Au2Pt2Sc5 (Cmce) by r2SCAN meta-GGA → net magnetization 0.1 μB per atom
Ru2Sr5N6 (C2/c) by r2SCAN meta-GGA → net magnetization 0.0 μB per atom
PuNa2KO5 (Immm) by r²SCAN+U → net magnetization 0.0 μB per atom
RbAs2Cl8 (C2/m) by r²SCAN+rVV10 → net magnetization 0.0 μB per atom
TiCe3K3S8 (R-3m) by r²SCAN+rVV10 → net magnetization 0.2 μB per atom
Cu2Na2PoO6 (C2/m) by r²SCAN+U → net magnetization 0.0 μB per atom
Hf4CoRu3 (Pmmm) by r2SCAN meta-GGA → net magnetization 0.2 μB per atom
ScMnPd14 (P4/mmm) by r2SCAN meta-GGA → net magnetization 0.4 μB per atom
PuNi2K2S4 (C2/m) by r2SCAN meta-GGA → net magnetization 0.0 μB per atom
UNaI6 (C2) by r²SCAN+U → net magnetization 0.0 μB per atom
EuBaSi (Pnma) by r2SCAN meta-GGA → net magnetization 0.0 μB per atom
CoMn3AsP3 (Pm) by r2SCAN meta-GGA → net magnetization 0.0 μB per atom
In3RhTi12 (P4/mmm) by r2SCAN meta-GGA → net magnetization 0.9 μB per atom
CoNaCl3 (C2/c) by r²SCAN+U+rVV10 → net magnetization 0.0 μB per atom
Rb2F3 (Cmc21) by r2SCAN meta-GGA → net magnetization 0.2 μB per atom
PtRh2NiSc4 (R-3m) by r2SCAN meta-GGA → net magnetization 0.0 μB per atom
TiY2K3S6 (C2/m) by r2SCAN meta-GGA → net magnetization 0.0 μB per atom
Cr2TiSi6 (C222) by r2SCAN meta-GGA → net magnetization 0.2 μB per atom
NpNaN2 (C2/m) by r2SCAN meta-GGA → net magnetization 0.0 μB per atom
CuSbF5 (C2/c) by r²SCAN+rVV10 → net magnetization 0.0 μB per atom
GaFe6V5 (Immm) by r2SCAN meta-GGA → net magnetization 0.5 μB per atom
MnZr2Ge2 (C2/m) by r2SCAN meta-GGA → net magnetization 0.0 μB per atom
MoV2Ti6 (P-1) by r2SCAN meta-GGA → net magnetization 0.0 μB per atom
MnI2·2H2O (C2/m) by r²SCAN+U+rVV10 → net magnetization 0.0 μB per atom